{"formula": "orthorhombic Y3Pt3Al", "sg": "Cmcm, #63", "xc": "r2SCAN meta-GGA", "formation energy [eV per atom]": -1.2}
{"formula": "monoclinic Ag7SeS3", "sg": "Cm, #8", "xc": "r2SCAN meta-GGA", "formation energy [eV per atom]": -0.1}